Simulation summary

formula	space group	functional	remark	enthalpy of mixing ΔH_mix from the Pmmm end members WTiO4 and WHfO4 [meV/atom]
W2HfTiO8	Pmmm	AM05	doubtful: it includes the strain energy of another functional's geometry	3.786